First-principles data

1. ZrO₂ covered by Mo₃Cu: r²SCAN with HSE06 band edges (remark: a learned potential made the glass; doubtful) p-SBH 3.89 eV
2. tetragonal BaTiO₃(100) on an orthorhombic Cs₂S₃(010) substrate: r²SCAN+rVV10 with HSE06 band edges valence band offset ΔEv (positive if lower in the substrate) -1.54 eV, conduction band offset ΔEc (positive if lower in the substrate) -0.669 eV
3. WTe₂/HfSSe van der Waals heterostructure: HSE06 with r²SCAN's spin-orbit shift (remark: unreliable, as it has next to no gap) theoretical Eg(bottom layer) 1.41 eV, theoretical Eg(top layer) 1.14 eV
4. B1 lanthanum monobismuthide: r²SCAN+rVV10 net magnetic moment μ 0.00 μ_B/atom
5. Pm-3m LaAlO3(100) on I41/a CaMoO4(001): r²SCAN+rVV10 with HSE06 band edges valence band offset ΔEv (positive if lower in the substrate) 1.88 eV, conduction band offset ΔEc (positive if lower in the substrate) 1.93 eV
6. cubic NaCl(100) on a cubic CeO₂(110) substrate, coincidence cell 2: r²SCAN+rVV10 with HSE06 band edges valence band offset ΔEv (positive if lower in the substrate) -1.09 eV, conduction band offset ΔEc (positive if lower in the substrate) 2.12 eV
7. P63/mmc Ru(0001) on Aea2 Si2CN4(100): r²SCAN+rVV10 with HSE06 band edges (remark: this method failed a lab check: a barrier's change between two metals on one substrate) n-SBH 3.12 eV, p-SBH 2.65 eV
8. Al₂O₃ covered by Zr₃Rh: r²SCAN (remark: a learned potential made the glass) electrode work function (WF) after interface cleavage 3.37 eV, work of separation with slabs frozen at the interface geometry 3.35 J m⁻²
9. orthorhombic Mo₂C(101)/tetragonal MoSi₂(101) interface: r²SCAN+rVV10 ideal work of separation (W_sep) 4.06 J m⁻², smallest cross-interface atomic separation 2.02 Å, contact potential difference -1.08 eV
10. marcasite-type CuSe₂(010)/orthorhombic Si₂N₂O(100) interface, coincidence cell 2: r²SCAN+rVV10 with HSE06 band edges (remark: this method failed a lab check: a barrier's change between two metals on one substrate) n-SBH 4.04 eV, p-SBH 2.61 eV
11. InAs/InₓGa₁₋ₓP (x = 0.9375) interface, coherently strained to (001)-oriented InP: HSE06 with spin–orbit coupling conduction band offset ΔEc (positive if lower in the first layer) 0.475 eV, valence band offset ΔEv (positive if lower in the second layer) 0.571 eV, theoretical Eg(first layer) 0.319 eV, theoretical Eg(second layer) 1.36 eV
12. tetragonal CuAlSe₂(110) on a cubic SrN₂O₆(110) substrate: r²SCAN+rVV10 with HSE06 band edges valence band offset ΔEv (positive if lower in the substrate) 4.45 eV, conduction band offset ΔEc (positive if lower in the substrate) 0.980 eV
13. β-Al₀.₂₅In₀.₂₅Ga₁.₅O₃/β-(InₓGa₁₋ₓ)₂O₃ (x = 0.125) interface, coherently strained to (−201)-oriented β-Ga₂O₃: a dielectric-dependent hybrid with spin–orbit coupling conduction band offset ΔEc (positive if lower in the first layer) -0.155 eV, theoretical Eg(first layer) 5.05 eV, theoretical Eg(second layer) 4.87 eV
14. GaAs(001)/ZrSi interface: r²SCAN with HSE06 band edges (remark: this method failed a lab check: a barrier's change between two contacts on one III–V crystal; this method failed a lab check: a barrier's change between two nitrides or other such compounds on Si or Ge) n-SBH 0.645 eV, p-SBH 0.580 eV
15. zinc-blende ZnTe(110) on a cubic BaO(100) substrate, coincidence cell 2: r²SCAN+rVV10 with HSE06 band edges valence band offset ΔEv (positive if lower in the substrate) 0.00293 eV, conduction band offset ΔEc (positive if lower in the substrate) -1.19 eV
16. monoclinic TaSb₂(001)/hexagonal CdS(10-10) interface: r²SCAN+rVV10 smallest cross-interface atomic separation 2.37 Å, potential step due to the interface dipole -0.747 eV